compound  space group  case  theory  result
Mo₃VS₇Se  P3m1  -0.5% biaxial strain in the (0001) plane  rev-vdW-DF2  perpendicular strain ε_⊥ along the (0001) normal 0.221 %
Na4Ag4Se2TeS  I4mm  -  LDA  volume per atom 20.6 Å3/atom
In₂TeO  R3̄m  -  PBE  volume per atom 22.0 Å3/atom
NaAuTe  P6₃/mmc  +0.5% uniaxial strain along [0001]  MACE-MPA-0 (machine-learned potential)  E(ε) − E(0) 0.050 meV per atom; σ (uniaxial, tension positive) 0.117 GPa